CaRhZn [Pnma, No. 62], (110)-oriented surface, 11.1 Å film by r2SCAN+rVV10 (remark: doubtful: it includes the strain energy of another functional's geometry) => surface energy 1.44 J/m2
In3B2PAs4 [Imm2, No. 44], (010)-oriented surface, 7.6 Å film by rev-vdW-DF2 (remark: doubtful: it includes the strain energy of another functional's geometry) => surface energy 0.54 J/m2
CoPd2Ni5 [Immm, No. 71], (001)-oriented surface, 7.5 Å film by GGA-PBEsol => surface energy 2.40 J/m2
YPtAu2 [I4/mmm, No. 139], (100)-oriented surface, 6.1 Å film by SevenNet-0 (machine-learned potential) => surface energy 1.07 J/m2
LaCuIn [P-62m], (10-10) surface, 12.9 Å film by BEEF-vdW (remark: doubtful: it includes the strain energy of another functional's geometry) => surface energy 1.04 J/m2
Ba2CN2I2 [C2/m, No. 12], (010)-oriented surface, 9.5 Å film by HISS (remark: doubtful: it includes the strain energy of another functional's geometry) => surface energy 0.22 J/m2
Zr6CuAs2 [P-62m, No. 189], (10-10)-oriented surface, 19.2 Å film by PET-OMAD-S (machine-learned potential) => surface energy 1.68 J/m2
HgZn4S2Te3 [R3m], (11-20) surface, 6.2 Å film by GGA-PBEsol => surface energy 0.23 J/m2
MoRuNi [P21/m, No. 11], (010)-oriented surface, 8.4 Å film by HSE (remark: doubtful: it includes the strain energy of another functional's geometry) => surface energy 2.69 J/m2
AgAl3 [P4/nmm, No. 129], (100)-oriented surface, 8.6 Å film by TM (remark: doubtful: it includes the strain energy of another functional's geometry) => surface energy 1.28 J/m2
SrRh2Zn2 [I4/mmm], (100) surface, 10.6 Å film by GGA-PBEsol => surface energy 1.29 J/m2
KAu3Sn3 [Pmmn, No. 59], (100)-oriented surface, 9.3 Å film by GGA-PBEsol => surface energy 0.56 J/m2
BaAsF [Cmcm, No. 63], (001)-oriented surface, 4.3 Å film by r2SCAN+SOC (remark: doubtful: it includes the strain energy of another functional's geometry) => surface energy 0.54 J/m2
Ir2PtNiAl4 [P4mm, No. 99], (110)-oriented surface, 4.2 Å film by r²SCAN => surface energy 1.97 J/m2
Ta4CoSi [P4/mcc, No. 124], (101)-oriented surface, 7.7 Å film by HISS (remark: doubtful: it includes the strain energy of another functional's geometry) => surface energy 3.13 J/m2
Li4SrAs2 [R-3m, No. 166], (11-20)-oriented surface, 8.7 Å film by r²SCAN => surface energy 0.81 J/m2
Sr2Ni3 [Cmce], (110) surface, 4.5 Å film by HSE (remark: doubtful: it includes the strain energy of another functional's geometry) => surface energy 0.64 J/m2
Fe2CoNi3 [Cmmm, No. 65], (100)-oriented surface, 6.9 Å film by GGA-PBEsol => surface energy 2.80 J/m2
Hf2RuAu6 [C2/m, No. 12], (001)-oriented surface, 12.4 Å film by HSE12s (remark: doubtful: it includes the strain energy of another functional's geometry) => surface energy 1.45 J/m2
MnFe7 [I4/mmm, No. 139], (100)-oriented surface, 7.9 Å film by MACE-MPA-0 (machine-learned potential) => surface energy 2.48 J/m2
HfFe4Ge6 [I-42m, No. 121], (001)-oriented surface, 8.6 Å film by OFR2 (remark: doubtful: it includes the strain energy of another functional's geometry) => surface energy 2.00 J/m2
AuAg4In [Cmmm, No. 65], (100)-oriented surface, 4.1 Å film by LDA (remark: doubtful: it includes the strain energy of another functional's geometry) => surface energy 1.21 J/m2
SrNiGa3 [I4mm, No. 107], (100)-oriented surface, 10.7 Å film by PET-OMat-S (machine-learned potential) => surface energy 0.79 J/m2
AgCu6 [Immm, No. 71], (100)-oriented surface, 3.9 Å film by GGA-PBEsol => surface energy 1.75 J/m2